Task: estimate the MS1 result for orthorhombic Al1 Ta1 (space group No. 65).
Answer: average volume per atom 16.4 Å³/atom

Q: What does HSE06 hybrid DFT give for monoclinic Ca1 O6 Ta1 V1 (space group No. 8)?
A: The calculated band gap E_g is 4.25 eV.